tetragonal indium sulfide (InS) [I4/mcm], +2.25% axial strain along [110] at fixed cross-section; r2SCAN meta-GGA; average nearest-neighbor distance: 2.698 Å; shortest S nearest-neighbour distance: 2.495 Å; maximum first-shell S–neighbour separation r$_{max}$: 2.499 Å
hexagonal ordered WS$_{1.5}$Se$_{0.5}$ [P$\bar{6}$m2]; PBE+D3(BJ); atomic volume: 18.0 Å^3/atom